{"formula": "AgGaTe₂", "sg": "I4̄2d", "case": "P_Ga defect, 1 in 8", "xc": "HSE", "remark": "doubtful: it includes the strain energy of another functional's geometry", "energy of substitution [eV]": 2.78}
{"formula": "Cd2GeSiP4", "sg": "I-4", "case": "Hg substituting for Cd (site 2 of 2), 1 in 10", "xc": "DFT-LDA", "energy of substitution [eV]": 0.32}
{"formula": "RuAl₆", "sg": "Cmcm", "case": "Ge_Ru defect, 1 in 4", "xc": "r2SCAN+rVV10", "energy of substitution [eV]": 4.37}
{"formula": "Be₂Zn₃SSe₄", "sg": "I4̄m2", "case": "Te_S defect, 1 in 5", "xc": "HSE", "energy of substitution [eV]": 1.07}
{"formula": "Ga2Te5", "sg": "I4/m", "case": "Ti substituting for Te (4-fold site), 1 in 40", "xc": "GGA-PBEsol", "energy of substitution [eV]": 0.39}
{"formula": "ZrTe", "sg": "P6̄m2", "case": "Sr_Zr defect, 1 in 18", "xc": "GGA-PBEsol", "energy of substitution [eV]": 0.71}
{"formula": "NbRu₂Al", "sg": "Fm3̄m", "case": "Ag_Al defect, 1 in 8", "xc": "HSE", "energy of substitution [eV]": 4.39}
{"formula": "La3AgSnS7", "sg": "P63", "case": "I substituting for S (site 3 of 3), 1 in 28", "xc": "r²SCAN", "energy of substitution [eV]": 1.91}
{"formula": "MgMnHfSe₄", "sg": "Imma", "case": "Ag_Mn defect, 1 in 4", "xc": "PET-OMat-S (machine-learned potential)", "energy of substitution [eV]": 0.85}
{"formula": "AcAlS₃", "sg": "C2/m", "case": "Te_S defect (next to 2 Al), 1 in 18", "xc": "r2SCAN+rVV10", "energy of substitution [eV]": 2.23}
{"formula": "Au5InGe", "sg": "P4/mmm", "case": "Si substituting for In, 1 in 4", "xc": "GGA-PBEsol", "energy of substitution [eV]": 0.84}
{"formula": "AuI", "sg": "Fddd", "case": "Cl_I defect, 1 in 16", "xc": "r²SCAN", "remark": "doubtful: it includes the strain energy of another functional's geometry", "energy of substitution [eV]": -0.26}
{"formula": "In₂GaAl₃P₆", "sg": "Pm", "case": "Ge_In defect (site 2 of 2), 1 in 4", "xc": "GGA-PBEsol", "energy of substitution [eV]": 0.96}
{"formula": "InGaZnO₄", "sg": "R3m", "case": "Re_Zn defect, 1 in 4", "xc": "r2SCAN+rVV10", "energy of substitution [eV]": 5.38}
{"formula": "Hg3Zn4Te7", "sg": "P1", "case": "B substituting for Zn (site 2 of 4), 1 in 8", "xc": "r²SCAN", "remark": "doubtful", "energy of substitution [eV]": 3.48}
{"formula": "CaAg₂In₅", "sg": "Immm", "case": "Cu_Ag defect, 1 in 6", "xc": "r²SCAN", "energy of substitution [eV]": 0.08}